Simulation summary

formula; symmetry; theory; result
MoN2Zr; P-6m2, #187; PET-OMat-S (machine-learned potential); average volume per atom 12.9 Å^3/atom
tungsten triselenide; Pm-3m, #221; PBEsol; bulk modulus B_0 85 GPa
AsIn7P6; R3m, #160; PBEsol; "lattice parameter along the a axis 4.175 angstrom; c-axis length 71.58 angstrom; calculated density 4.909 g cm⁻³; avg. NN distance r_NN 2.548 angstrom"
BrCu2Sb; P3m1, #156; PBE+D3(BJ); average volume per atom 23.3 Å^3/atom